We ran r2SCAN+rVV10 on C7H4AgBrO3 (P21/c) and found that its elastic tensor component C11 is 18.6 GPa, its elastic tensor component C12 is 14.3 GPa, its elastic tensor component C13 is 9.1 GPa, its elastic tensor component C22 is 60.2 GPa, its elastic tensor component C23 is 18.1 GPa and its elastic tensor component C33 is 52.8 GPa.
When TiNb3B4 (Pmm2) is calculated with r²SCAN, the elastic tensor component C44 is 211 GPa, the elastic tensor component C55 is 194 GPa and the elastic tensor component C66 is 255 GPa.
When Cr3Rh7 (C2/m) is calculated with r²SCAN, the elastic tensor component C46 is -0.4 GPa.
When NaTmGeO4 (Pnma) is calculated with r²SCAN, the elastic tensor component C44 is 48.3 GPa, the elastic tensor component C55 is 57.1 GPa and the elastic tensor component C66 is 55.8 GPa.